First-principles data

At the r2SCAN level, a neutral Al-on-Mg antisite defect (site 3 of 3) in Al2GeMg3O8 [Cm, No. 8] (pure-element reservoirs, 28-atom supercell) shows a formation energy of 0.9 eV.

According to HSE06, a neutral Ga monovacancy (12-fold site) in Ga5RhSc [P4/mmm, No. 123] (pure-element reservoirs, 28-atom supercell) (remark: doubtful: it includes the strain energy of another functional's geometry) has a formation energy of 1.3 eV.

According to SG4, a neutral Ba vacancy in Ba6Pt2Au [P-31m] (27-atom cell, from the pure elements) (remark: doubtful: it includes the strain energy of another functional's geometry) has a formation energy of 2.3 eV.

At the PET-MAD-S 1.6 (machine-learned potential) level, a neutral Ti-on-Mo antisite in Ti4Mo [P-1] (30-atom cell, Ti-rich) (remark: doubtful: it relaxed to a cell whose proportions differ from the given one's by over 8%) shows a formation energy of 0.2 eV.

At the MACE-MPA-0 (machine-learned potential) level, a neutral Cu-on-Au antisite defect in AuCu4Si [C2/m, No. 12] (pure-element reservoirs, 24-atom supercell) shows a formation energy of 0.2 eV.

At the MACE-MPA-0 (machine-learned potential) level, a neutral Ru interstitial in LaRuSn [C2/m] (36-atom cell, from the pure elements) shows a formation energy of 1.6 eV.

According to HSE06, the neutral Sb self-interstitial in ordered AlP0.75As0.125Sb0.125 [Amm2, No. 38] (pure-element reservoirs, 32-atom supercell) (remark: doubtful: it includes the strain energy of another functional's geometry) has a formation energy of 4.3 eV.

According to HSE06+D3(BJ), the neutral Pt self-interstitial in sudovikovite (PtSe2) (Se-rich case, periodic cell with 27 atoms) (remark: doubtful: it includes the strain energy of another functional's geometry) has a formation energy of 3.1 eV.

At the PBEsol level, a neutral Al monovacancy (site 4 of 4) in ordered Ga0.375Al0.625As [Cm, No. 8] (pure-element reservoirs, 32-atom supercell) (remark: doubtful) shows a formation energy of 3.8 eV.

According to LAK, a neutral Sn monovacancy in C2InSnTi4 [P-6m2, No. 187] (pure-element reservoirs, 32-atom supercell) (remark: doubtful: it includes the strain energy of another functional's geometry) has a formation energy of 1.3 eV.

At the HSE06 level, a neutral Se monovacancy (next to 3 Cd and 1 Zn) in ordered Cd0.75Zn0.25S0.25Se0.75 [Amm2, No. 38] (pure-element reservoirs, 32-atom supercell) (remark: doubtful: it includes the strain energy of another functional's geometry) shows a formation energy of 2.9 eV.

At the HSE06 level, a neutral Rh vacancy in RhPt2 [I4/mmm] (27-atom cell, Pt-rich) (remark: doubtful: it includes the strain energy of another functional's geometry) shows a formation energy of 0.5 eV.

According to PBEsol, a neutral Cd vacancy (site 4 of 5) in Cd5Zn3Se2Te6 [R3m] (48-atom cell, from the pure elements) has a formation energy of 2.1 eV.

At the r2SCAN level, a neutral Ag-on-Sn antisite defect (site 2 of 3) in AgAu3La2Sn4 [P-4m2, No. 115] (pure-element reservoirs, 30-atom supercell) shows a formation energy of 0.1 eV.

According to r2SCAN, a neutral Ir vacancy (site 1 of 3) in Y2MnIr4Si3 [P-4m2] (30-atom cell, from the pure elements) (remark: not the ground state) has a formation energy of 2.8 eV.

At the rev-vdW-DF2 level, a neutral Ga monovacancy in ordered Sc3In0.5Ga0.5 [P4/mmm, No. 123] (pure-element reservoirs, 32-atom supercell) (remark: doubtful: it includes the strain energy of another functional's geometry) shows a formation energy of 3.7 eV.